- La$_{10}$Bi$_{3}$Te$_{3}$ (P$\bar{6}$2m, no. 189): r²SCAN+rVV10 theoretical density 7.55 g/cc, formation energy with respect to competing phases 36 meV/atom, cohesive energy 4.77 eV/atom, density of states at the Fermi energy 0.69 per eV per atom
- La$_{2}$SbN (P4/nmm, no. 129): r²SCAN theoretical density 6.31 g/cc, formation energy with respect to competing phases -37 meV/atom, cohesive energy 5.39 eV/atom, density of states at the Fermi energy 0.04 per eV per atom
- MgZnSi2As4 (I-4): r²SCAN theoretical density 4.12 g/cc, formation energy with respect to competing phases 14 meV/atom, cohesive energy 3.34 eV/atom
- Y$_{3}$Pd (Pnma, no. 62): r²SCAN theoretical density 5.48 g/cc, formation energy with respect to competing phases -12 meV/atom, cohesive energy 4.60 eV/atom, density of states at the Fermi energy 0.92 per eV per atom
- Sc4PS2 (Cmcm): r²SCAN+rVV10 theoretical density 3.52 g/cc, formation energy with respect to competing phases 41 meV/atom, cohesive energy 5.52 eV/atom, density of states at the Fermi energy 0.62 per eV per atom
- Sr$_{7}$CaBi$_{16}$O$_{48}$ (P$\bar{3}$1m, no. 162): HSE theoretical density 6.97 g/cc, formation energy with respect to competing phases 27 meV/atom
- La$_{3}$Pd$_{4}$ (R$\bar{3}$, no. 148): r²SCAN theoretical density 8.51 g/cc, formation energy with respect to competing phases 8 meV/atom, cohesive energy 4.88 eV/atom, density of states at the Fermi energy 0.60 per eV per atom
- Gd$_{2}$AgSi$_{3}$ (Imm2, no. 44): r²SCAN+rVV10 theoretical density 7.00 g/cc, formation energy with respect to competing phases -13 meV/atom, cohesive energy 5.03 eV/atom, density of states at the Fermi energy 0.37 per eV per atom
- Mg$_{4}$ZnSe$_{5}$ (R3m, no. 160): r²SCAN+rVV10 theoretical density 3.66 g/cc, formation energy with respect to competing phases 30 meV/atom, cohesive energy 3.56 eV/atom
- Cu (Pm$\bar{3}$m, no. 221), spin-restricted: r²SCAN+rVV10 theoretical density 9.16 g/cc, cohesive energy 4.09 eV/atom, density of states at the Fermi energy 0.306 per eV per atom; vs observed: Cu (Fm-3m): density 8.92 g/cm³ (annealed), cohesive energy 336 kJ/mol, or 3.48 eV per atom (heat of sublimation)
- Hf$_{6}$Pd$_{7}$Al$_{16}$ (Fm$\bar{3}$m, no. 225): r²SCAN+rVV10 theoretical density 8.05 g/cc, formation energy with respect to competing phases -27 meV/atom, cohesive energy 5.27 eV/atom, density of states at the Fermi energy 0.23 per eV per atom
- LaRh$_{2}$Ga$_{2}$ (P4/nmm, no. 129): GGA-PBEsol theoretical density 8.74 g/cc, density of states at the Fermi energy 0.49 per eV per atom
- Mg3Si2 (P4/mbm): revTPSS theoretical density 2.25 g/cc, density of states at the Fermi energy 0.25 per eV per atom
- Mg$_{32}$Rh$_{31}$PbSi$_{32}$ (Cm, no. 8): GGA-PBEsol theoretical density 5.72 g/cc, formation energy with respect to competing phases 17 meV/atom, density of states at the Fermi energy 0.36 per eV per atom
- La$_{4}$AuBr$_{5}$ (C2/m, no. 12): r²SCAN+rVV10 theoretical density 5.73 g/cc, formation energy with respect to competing phases 33 meV/atom, cohesive energy 4.52 eV/atom, density of states at the Fermi energy 0.45 per eV per atom
- FeO$_{2}$ (P4$_{2}$/mnm, no. 136): r²SCAN theoretical density 4.94 g/cc, formation energy with respect to competing phases -11 meV/atom, cohesive energy 4.87 eV/atom
- Ca$_{2}$Zn(PO$_{4}$)$_{2}$ (C2/m, no. 12): r²SCAN theoretical density 3.31 g/cc, formation energy with respect to competing phases 49 meV/atom, cohesive energy 5.47 eV/atom
- ZrTiCo$_{4}$ (F$\bar{4}$3m, no. 216): r²SCAN theoretical density 7.83 g/cc, formation energy with respect to competing phases 63 meV/atom, cohesive energy 5.10 eV/atom, density of states at the Fermi energy 0.62 per eV per atom
- V$_{15}$Mo (Pm$\bar{3}$m, no. 221), spin-restricted: r²SCAN theoretical density 6.66 g/cc, cohesive energy 4.75 eV/atom, density of states at the Fermi energy 1.608 per eV per atom
- Cd16Zn7SnSe16S8 (P1), no spin: HSEsol theoretical density 5.36 g/cc
- BiAlO$_{3}$ (R3m, no. 160): r²SCAN theoretical density 8.42 g/cc, formation energy with respect to competing phases 55 meV/atom, cohesive energy 5.13 eV/atom; vs observed: BiAlO3 (perovskite, R3c): density 8.201 g/cm³ (from unit-cell volume)
- spinel Cu2GeO4 (I41/amd): r²SCAN+rVV10 theoretical density 5.92 g/cc, formation energy with respect to competing phases 50 meV/atom, cohesive energy 4.61 eV/atom
- Sm$_{3}$Si$_{6}$N$_{11}$ (P4bm, no. 100): r²SCAN theoretical density 5.29 g/cc, formation energy with respect to competing phases -51 meV/atom
- Sr2ZrO4 (Pbam): r²SCAN theoretical density 5.23 g/cc, formation energy with respect to competing phases 29 meV/atom, cohesive energy 6.32 eV/atom